First-principles data

With binary-encounter-Bethe (BEB) theory on Hartree-Fock orbitals with an ωB97M-V threshold, we obtain for gaseous PtBr2(CO) (name: dibromo(carbonyl)platinum) (remark: not checked against measurements; Hartree-Fock's electronic state may differ from DFT's) a total electron-impact ionization cross section at 10 eV of 0.0571 Å², a total electron-impact ionization cross section at 12 eV of 0.648 Å², a total electron-impact ionization cross section at 15 eV of 2.64 Å², a total electron-impact ionization cross section at 20 eV of 5.99 Å², a total electron-impact ionization cross section at 30 eV of 10.6 Å² and a total electron-impact ionization cross section at 50 eV of 14.2 Å². Calculations on gaseous ZnEt(SMe) (name: ethyl(methanethiolato)zinc) with binary-encounter-Bethe (BEB) theory on Hartree-Fock orbitals with an ωB97M-V threshold (remark: not checked against measurements) yield a total electron-impact ionization cross section at 10 eV of 0.372 Å², a total electron-impact ionization cross section at 12 eV of 1.26 Å², a total electron-impact ionization cross section at 15 eV of 2.96 Å², a total electron-impact ionization cross section at 20 eV of 6.32 Å², a total electron-impact ionization cross section at 30 eV of 10.9 Å² and a total electron-impact ionization cross section at 50 eV of 14.6 Å². Calculations on gaseous B(CO) (name: carbonylboron) with binary-encounter-Bethe (BEB) theory on Hartree-Fock orbitals with an ωB97M-V threshold (remark: not checked against measurements) yield a total electron-impact ionization cross section at 10 eV of 0.0250 Å², a total electron-impact ionization cross section at 12 eV of 0.316 Å², a total electron-impact ionization cross section at 15 eV of 0.767 Å², a total electron-impact ionization cross section at 20 eV of 1.59 Å², a total electron-impact ionization cross section at 30 eV of 2.99 Å² and a total electron-impact ionization cross section at 50 eV of 4.22 Å². With binary-encounter-Bethe (BEB) theory on Hartree-Fock orbitals with an ωB97M-V threshold, we obtain for gaseous Te(OH)(OMe) (name: hydroxo(methoxo)tellurium) (remark: not checked against measurements) a total electron-impact ionization cross section at 10 eV of 0.439 Å², a total electron-impact ionization cross section at 12 eV of 0.973 Å², a total electron-impact ionization cross section at 15 eV of 2.01 Å², a total electron-impact ionization cross section at 20 eV of 4.07 Å², a total electron-impact ionization cross section at 30 eV of 7.23 Å² and a total electron-impact ionization cross section at 50 eV of 9.85 Å². With binary-encounter-Bethe (BEB) theory on Hartree-Fock orbitals with an ωB97M-V threshold, we obtain for gaseous TeHBr (name: bromohydridotellurium) (remark: not checked against measurements) a total electron-impact ionization cross section at 10 eV of 0.343 Å², a total electron-impact ionization cross section at 12 eV of 1.01 Å², a total electron-impact ionization cross section at 15 eV of 2.75 Å², a total electron-impact ionization cross section at 20 eV of 5.27 Å², a total electron-impact ionization cross section at 30 eV of 8.04 Å² and a total electron-impact ionization cross section at 50 eV of 9.62 Å². Calculations on gaseous Ti(iPr)Cl3 (name: trichloro(isopropyl)titanium) with binary-encounter-Bethe (BEB) theory on Hartree-Fock orbitals with an ωB97M-V threshold (remark: not checked against measurements; Hartree-Fock's electronic state may differ from DFT's) yield a total electron-impact ionization cross section at 10 eV of 0.0381 Å², a total electron-impact ionization cross section at 12 eV of 0.265 Å², a total electron-impact ionization cross section at 15 eV of 1.77 Å², a total electron-impact ionization cross section at 20 eV of 6.45 Å², a total electron-impact ionization cross section at 30 eV of 13.0 Å² and a total electron-impact ionization cross section at 50 eV of 18.4 Å². Calculations on gaseous TeH(vinyl) (name: hydrido(vinyl)tellurium) with binary-encounter-Bethe (BEB) theory on Hartree-Fock orbitals with an ωB97M-V threshold (remark: not checked against measurements) yield a total electron-impact ionization cross section at 10 eV of 0.553 Å², a total electron-impact ionization cross section at 12 eV of 1.37 Å², a total electron-impact ionization cross section at 15 eV of 2.97 Å², a total electron-impact ionization cross section at 20 eV of 5.32 Å², a total electron-impact ionization cross section at 30 eV of 8.34 Å² and a total electron-impact ionization cross section at 50 eV of 10.3 Å². With binary-encounter-Bethe (BEB) theory on Hartree-Fock orbitals with an ωB97M-V threshold, we obtain for gaseous FeI2 (name: iron diiodide) (remark: not checked against measurements; its ionization threshold is unsure; Hartree-Fock's electronic state may differ from DFT's) a total electron-impact ionization cross section at 10 eV of 0.0797 Å², a total electron-impact ionization cross section at 12 eV of 1.45 Å², a total electron-impact ionization cross section at 15 eV of 4.23 Å², a total electron-impact ionization cross section at 20 eV of 7.67 Å², a total electron-impact ionization cross section at 30 eV of 11.4 Å² and a total electron-impact ionization cross section at 50 eV of 13.4 Å². With binary-encounter-Bethe (BEB) theory on Hartree-Fock orbitals with an ωB97M-V threshold, we obtain for gaseous AsH(tBu) (name: (tert-butyl)hydridoarsenic) (remark: not checked against measurements) a total electron-impact ionization cross section at 10 eV of 0.326 Å², a total electron-impact ionization cross section at 12 eV of 1.00 Å², a total electron-impact ionization cross section at 15 eV of 2.52 Å², a total electron-impact ionization cross section at 20 eV of 5.89 Å², a total electron-impact ionization cross section at 30 eV of 10.7 Å² and a total electron-impact ionization cross section at 50 eV of 14.4 Å². With binary-encounter-Bethe (BEB) theory on Hartree-Fock orbitals with an ωB97M-V threshold, we obtain for gaseous ZnHI (name: hydridoiodozinc) (remark: not checked against measurements) a total electron-impact ionization cross section at 10 eV of 0.150 Å², a total electron-impact ionization cross section at 12 eV of 1.14 Å², a total electron-impact ionization cross section at 15 eV of 2.87 Å², a total electron-impact ionization cross section at 20 eV of 5.04 Å², a total electron-impact ionization cross section at 30 eV of 7.35 Å² and a total electron-impact ionization cross section at 50 eV of 8.66 Å². With binary-encounter-Bethe (BEB) theory on Hartree-Fock orbitals with an ωB97M-V threshold, we obtain for gaseous SnMeI3 (name: triiodo(methyl)tin) (remark: not checked against measurements) a total electron-impact ionization cross section at 10 eV of 0.120 Å², a total electron-impact ionization cross section at 12 eV of 1.98 Å², a total electron-impact ionization cross section at 15 eV of 6.04 Å², a total electron-impact ionization cross section at 20 eV of 11.6 Å², a total electron-impact ionization cross section at 30 eV of 17.9 Å² and a total electron-impact ionization cross section at 50 eV of 21.6 Å². Calculations on gaseous NH2Br (name: bromoamine) with binary-encounter-Bethe (BEB) theory on Hartree-Fock orbitals with an ωB97M-V threshold (remark: not checked against measurements) yield a total electron-impact ionization cross section at 10 eV of 0.00168 Å², a total electron-impact ionization cross section at 12 eV of 0.377 Å², a total electron-impact ionization cross section at 15 eV of 1.24 Å², a total electron-impact ionization cross section at 20 eV of 2.74 Å², a total electron-impact ionization cross section at 30 eV of 4.75 Å² and a total electron-impact ionization cross section at 50 eV of 6.31 Å². Calculations on gaseous Sb(vinyl)Cl2 (name: dichloro(vinyl)antimony) with binary-encounter-Bethe (BEB) theory on Hartree-Fock orbitals with an ωB97M-V threshold (remark: not checked against measurements) yield a total electron-impact ionization cross section at 10 eV of 0.0479 Å², a total electron-impact ionization cross section at 12 eV of 0.521 Å², a total electron-impact ionization cross section at 15 eV of 2.41 Å², a total electron-impact ionization cross section at 20 eV of 5.96 Å², a total electron-impact ionization cross section at 30 eV of 10.7 Å² and a total electron-impact ionization cross section at 50 eV of 14.4 Å². With binary-encounter-Bethe (BEB) theory on Hartree-Fock orbitals with an ωB97M-V threshold, we obtain for gaseous Mo(O)H (name: hydridooxomolybdenum) (remark: not checked against measurements; Hartree-Fock's electronic state may differ from DFT's) a total electron-impact ionization cross section at 10 eV of 0.216 Å², a total electron-impact ionization cross section at 12 eV of 0.515 Å², a total electron-impact ionization cross section at 15 eV of 1.35 Å², a total electron-impact ionization cross section at 20 eV of 2.86 Å², a total electron-impact ionization cross section at 30 eV of 4.77 Å² and a total electron-impact ionization cross section at 50 eV of 6.19 Å². Calculations on gaseous RhH3 (name: rhodium trihydride) with binary-encounter-Bethe (BEB) theory on Hartree-Fock orbitals with an ωB97M-V threshold (remark: not checked against measurements; Hartree-Fock's electronic state may differ from DFT's) yield a total electron-impact ionization cross section at 10 eV of 0.0753 Å², a total electron-impact ionization cross section at 12 eV of 0.365 Å², a total electron-impact ionization cross section at 15 eV of 1.53 Å², a total electron-impact ionization cross section at 20 eV of 3.32 Å², a total electron-impact ionization cross section at 30 eV of 5.49 Å² and a total electron-impact ionization cross section at 50 eV of 7.08 Å². With binary-encounter-Bethe (BEB) theory on Hartree-Fock orbitals with an ωB97M-V threshold, we obtain for gaseous Ga(CF3) (name: (trifluoromethyl)gallium) (remark: not checked against measurements) a total electron-impact ionization cross section at 10 eV of 0.125 Å², a total electron-impact ionization cross section at 12 eV of 0.442 Å², a total electron-impact ionization cross section at 15 eV of 0.886 Å², a total electron-impact ionization cross section at 20 eV of 1.80 Å², a total electron-impact ionization cross section at 30 eV of 3.84 Å² and a total electron-impact ionization cross section at 50 eV of 6.06 Å².